Computed values

We ran optB88-vdW//r²SCAN+rVV10 on the reaction Hf(MeCp)2Me(OMe) → C14H19HfO* + H* (by C-H scission; Hf(MeCp)2Me(OMe) = methoxo(methyl)bis(methylcyclopentadienyl)hafnium) on W (110), bare (1.13 nm² surface unit cell) (remark: not checked against measurements) and found that its reaction energy from the separated reactants to the adsorbed products is -3.14 eV. We ran r²SCAN on a complex of hydrogen in an interstitial position and an oxygen self-interstitial in alpha-quartz SiO<sub>2</sub> (P3<sub>2</sub>21) (charge +1, C1 symmetry, local vibrational mode: the 2nd highest of 3, a bend or wag of H across its bond to O) and found that its harmonic wavenumber shift Δν on substituting ¹⁸O for ¹⁶O at the defect's oxygen site is -2.8 cm⁻¹ and its change in harmonic vibrational wavenumber when one ¹⁶O located 1.46 Å from the defect's oxygen is replaced by ¹⁸O is -1.7 cm⁻¹. We ran LDA on antipolar orthorhombic (Pbca) ZrO<sub>2</sub> doped with 6.25 cat.% Cr, charge-compensated by oxygen vacancies on 1.56% of the O sites (σ = 0, single SQS configuration, Zr<sub>30</sub>Cr<sub>2</sub>O<sub>63</sub>) (remark: not checked against measurements) and found that its pseudocubic lattice parameter, shortest axis is 4.984 Å, its intermediate pseudocubic lattice parameter is 5.017 Å and its longest pseudocubic lattice parameter is 5.178 Å. We ran CCSD(T)//PBE0-D3(BJ) on the gas-phase reaction Zr(NEtMe)(OMe)3 → Zr(OMe)3 + NEtMe (remark: not checked against measurements) and found that its BDE_298 is 360.2 kJ/mol. When a normal Si-Si bond close to the Si(001)/SiO<sub>2</sub> interface in model 2 (depth 0.7 Å in Si (interface 1), 1 O + 3 Si coordination) is calculated with HSE06 (remark: one site in one model; shallow levels aren't counted), the stable charge state throughout the Si band gap is 0.00 e. We ran r²SCAN with HSE06 band edges on As on N's site in GaAl7N8 (Cm) (an ordered alloy, on the 2a site with 3 Al + 1 Ga neighbours at a mean 1.91 Å) (remark: a further charge may be stable) and found that its lower limit of the stable charge states is 0.00 e. We ran HSE06-D3(BJ) on the band of the symmetric Si-C stretch of CH3 bonded to Si (mixed with the skeletal bend at Al bonded to six O; one mode per cell) at the reacting site after the step O-H* + SiMe3Cl → O-SiMe3* + HCl on hydroxylated α-Al2O3(0001), with 15.3 bridging OH per nm² (1.4 nm² cell) (remark: such values missed their lab check in r2SCAN+rVV10; the product may have lower forms; less sure, as it couples to atoms that were held) and found that its harmonic frequency ω is 649 cm⁻¹. When trimethyl(pyrrolidino)silane adsorbed on Si(100)-(2×1), with one OH and one H on each dimer, and every OH on the same side of the row (molecular adsorption, coverage 0.85 nm⁻²) is calculated with r²SCAN+rVV10, the minimum H-bond length, surface O-H···N (H···acceptor distance) is 1.57 Å, the largest change in Si–N bond distance upon adsorption is 0.042 Å, the largest change in C–N bond distance upon adsorption is 0.018 Å and the largest change in Si–C bond distance upon adsorption is -0.014 Å. When a tetragonal KNbO<sub>3</sub>(001) thin film (space group P4mm) with silver (001) top and bottom electrodes shorted together (16 cation planes thick, ending in NbO2 below and KO above, fcc Ag strained to fit the film, abrupt single-domain model) is calculated with r²SCAN+rVV10 (remark: not checked against measurements), the lower principal epitaxial strain of the electrode on the film (tensile positive) is -2.8 % and the higher principal epitaxial strain of the electrode on the film (tensile positive) is -2.8 %. When a neutral Mn atom interacting with a neutral Cd atom in vacuum (lowest-energy state found, with respect to the isolated atoms) is calculated with scalar-relativistic CCSD(T) (remark: not checked against measurements; less sure, as one determinant describes the pair poorly), the energy relative to the separated atoms at R = 1.2 Å is 65.24 eV. When a free-standing (101) film of 6 cation layers cut from rutile (P42/mnm) SnO2 (with 1 × (O added as a peroxide) on each face per 27 Å² cell) is calculated with one-shot HSE06 on r²SCAN+rVV10 orbitals and geometries (remark: not checked against measurements; a one-shot gap may be too wide; the k-mesh can miss a band edge), the E<sub>vac</sub> − E<sub>CBM</sub>(bulk) averaged over both faces is 6.65 eV. When the reaction RuOF<sub>4</sub>* + B* → RuOF<sub>3</sub>* + BF* on the Ru(0001) surface is calculated with r²SCAN+rVV10//rev-vdW-DF2 (remark: this method puts whole depositions too far uphill), the ΔE<sub>r</sub> (each adsorbed species calculated separately) is -1.62 eV. When Co at the coincidence interface of Cu(111) with Ti-terminated TiN(111) (one solute atom per 0.66 nm², matched at 4:3 surface cells, rotated by 30°, TiN strained by -2.4% and -2.4%) is calculated with PBEsol (remark: not checked against measurements; an idealized interface, with no sites tried inside the TiN), the E<sub>seg</sub>,min (from a bulk Cu substitutional site, negative if bound) is -0.44 eV. We ran harmonic transition-state theory on rev-vdW-DF2 on decomposition of surface-bound Mo(CH<sub>3</sub>C(CH<sub>2</sub>)(CH<sub>3</sub>)N) to adsorbed Mo and adsorbed CH<sub>3</sub>C(CH<sub>2</sub>)(CH<sub>3</sub>)N on molybdenum (321) (remark: this method missed its lab check on barriers; an earlier saddle may be higher) and found that its 200 °C forward rate constant, log10(k/s⁻¹) is 4.9, its 300 °C forward rate constant, log10(k/s⁻¹) is 6.5, its 400 °C forward rate constant, log10(k/s⁻¹) is 7.5 and its log10(k<sub>rev</sub>/s⁻¹) at 300 °C, per site at unit coverages is 5.3. We ran r²SCAN ΔSCF on r²SCAN+rVV10 geometries on an O atom (bonded to C) of intact adsorbed CO on pristine am-InGaZnO<sub>4</sub> surface (coverage = 0.86/nm2) (remark: its lab check passed, but had no case like this; one small patch, and a learned potential made the glass; a bond of the surface opens) and found that its O 1s binding energy (referenced to the vacuum level of the adsorbate-free surface, calibrated to one measured line) is 536.60 eV, its ΔBE(O 1s) vs. the substrate peak is 0.56 eV, its O 1s XPS shift due to initial-state effects, measured from the substrate's own peak is -0.44 eV and its final-state term of ΔE<sub>B</sub>(O 1s) relative to the substrate peak is 1.00 eV. We ran PBEsol ΔSCF on r²SCAN+rVV10 geometries on an F atom (bonded to Zr of the surface; accepting an H bond from O; one of 2 alike) of reacted F2 (split into 2 × F (on Zr)) on ZrO<sub>2</sub>(-111) (monoclinic, hydroxylated, bridging OH at 4.5 nm⁻²) (coverage = 0.75/nm2) (remark: its lab check passed, but had no case like this; other products may be lower) and found that its F 1s binding energy (referenced to the vacuum level of the adsorbate-free surface, calibrated to one measured line) is 688.54 eV. We ran HSE06 on r²SCAN geometries on an O atom (bonded to 3 In; 2.84 Å from the defect) at interstitial H (charge -1; as H on metal; nearest metals In at 1.9 Å, In at 2.0 Å, Ga at 3.2 Å, Ga at 3.3 Å and In at 3.3 Å) in non-crystalline In–Ga–Zn oxide with [In]:[Ga]:[Zn] = 2:1:1 (remark: such values missed their lab check; a learned potential made the glass; usually not the lowest form at this charge) and found that its nuclear quadrupole coupling constant C_Q of ¹⁷O is 5.54 MHz. We ran r²SCAN ΔSCF on HSE06 geometries on the mean line of the regular O atoms inside the amorphous SiO2 in a stack of GaN(1-100) with an overlayer of SiO<sub>2</sub> (remark: one small model of the interface) and found that its O 1s binding energy relative to the GaN VBM, calibrated to one measured peak is 530.36 eV. When Si-substituted Pca2₁ Hf<sub>0.5</sub>Zr<sub>0.5</sub>O<sub>2</sub>, 6.25% of cation sites (Hf<sub>15</sub>Zr<sub>15</sub>Si<sub>2</sub>O<sub>64</sub> SQS (one configuration), (111) film, in-plane strain -2% biaxial, single domain, long axis labelled 1, polarization axis labelled 3 with its sense taken from the fluorite parent) is calculated with r²SCAN+rVV10 (remark: not checked against measurements), the piezoelectric stress constant e33 is -2.41 C m⁻², the piezoelectric stress constant e31 is -1.94 C m⁻², the piezoelectric stress constant e32 is -2.08 C m⁻², the piezoelectric stress constant e15 is -0.34 C m⁻² and the piezoelectric stress constant e24 is 0.97 C m⁻². We ran r²SCAN on r²SCAN+rVV10 geometries on reacted HBr (split into Br (with no bond to the surface) and H (on N)) on NH<sub>2</sub>/NH-terminated a-Si<sub>3</sub>N<sub>4</sub> (4.3 NH<sub>2</sub> nm⁻², 4.3 NH nm⁻²) (coverage = 0.86/nm2) (remark: one small patch, and a learned potential made the glass; the surface is metastable, as it has a lower form; other products may be lower) and found that its adsorbate-induced VL shift vs. the surface before adsorption is 1.41 eV. We ran PBE0-D3(BJ)//ωB97X-D3(BJ) on the gas-phase dissociation V(vinyl)Cl3 → VCl3 + C2H3 (remark: not checked against measurements) and found that its bond strength (BDE, 0 K) is 2.07 eV. We ran ωB97M-V//r²SCAN+rVV10 on the reaction Hf(dmae)* + F* + Hdmae(g) → Hf(dmae)2* + HF(g) (dmae = 2-dimethylaminoethoxide) at a top Hf atom (originally bonded to already come out onto the surface, 6.3 Å from its site, and has 6 F) on fluorinated monoclinic HfO2(-111), with 18.3 F per nm² (in a rebuilt form of the surface, 1.31 nm² cell) (remark: not checked against measurements; includes a rearrangement of the surface; the last uptake includes an O atom's return to its site; the surface has many rebuilt forms, and lower ones may exist; the surface is metastable, as it has a lower form) and found that its reaction energy ΔE for taking up the ligand is -0.98 eV. We ran r²SCAN+rVV10 on H2 adsorbed on a full inhibitor layer of iodoethane (bound by EtI → C2H5* + I*; 2.7 per nm²) on Cu (111), bare (1.48 nm² surface unit cell) and found that its shortest H_mol···H_surf contact is 2.66 Å and its net Bader charge on the adsorbed molecule is 0.00 e. We ran transition-state theory on ωB97M(2)//PBE0-D3(BJ) on the gas-phase reaction In(OiPr)3 + H2S → In(OiPr)2(SH) + iPrOH (remark: not checked against measurements; the reactants first form a complex; the barrier from the reactants' complex may be much higher) and found that its log10 of the pseudo-first-order rate constant in s⁻¹ at 100 Pa of co-reactant and 200 °C is 6.4, its log10 of the pseudo-first-order rate constant in s⁻¹ at 100 Pa of co-reactant and 300 °C is 5.6 and its log10 of the pseudo-first-order rate constant in s⁻¹ at 100 Pa of co-reactant and 400 °C is 5.1.